DFT results

According to r2SCAN+rVV10 with HSE06 band edges, a W-for-Mo substitution in hexagonal MoS2 [No. 194] (in the growth that favours it most) (remark: further charges may be stable; The perfect crystal gains by a distortion that a defect or a carrier set off in another calculation, so it is probably unstable at 0 K, and these numbers are for the undistorted form) has a defect formation energy at mid-gap of 0.16 eV. At the r2SCAN with HSE06 band edges level, an O-for-As substitution in tetragonal Co5Ta4As5 [No. 82] (site 2c at 0 0.5 0.25, in the growth that favours it most) shows a defect formation energy at mid-gap of 5.10 eV. At the r2SCAN with HSE06 band edges level, Er on Sr's site in SrBi2O6 [P-31m] (in equilibrium with the phases into which the crystal would decompose) (remark: further charges may be stable) shows a defect formation energy at mid-gap of 0.24 eV. According to r2SCAN with HSE06 band edges, an Ag-on-Cd antisite in wurtz-stannite CdAg2GeS4 (in the growth that favours it most) has a defect formation energy at mid-gap of -0.04 eV.